DFT results

According to DFT (r2SCAN), Ti$_{3}$TaNb$_{2}$C$_{6}$ [P2/m, No. 10] has a theoretical density of 7.518 g/cm3, a mean nearest-neighbour (NN) spacing of 2.178 Å, a cell parameter a of 5.396 Å, a cell parameter along the b axis of 3.120 Å, a cell length c of 7.640 Å and a β angle of the conventional unit cell of 90.08 deg.